1. gas-phase reaction HfCp(NMe2)3 + H2O → Hf(NMe2)3(OH) + CpH: ωB97M-V//PBE0-D3(BJ) (remark: not checked against measurements) enthalpy of reaction at 298 K 21.2 kJ mol⁻¹, reaction Gibbs free energy at 298 K and 1 bar 3 kJ mol⁻¹, reaction Gibbs free energy at 500 K and 1 bar -9 kJ mol⁻¹, reaction Gibbs free energy at 700 K and 1 bar -20 kJ mol⁻¹
2. the gas-phase ligand exchange WO2Cl2 + AlI3 → WO2ClI + AlClI2: r²SCAN-D4//ωB97X-D3(BJ) (remark: not checked against measurements) ΔH$_{rxn}$ at 298 K -5.8 kJ mol⁻¹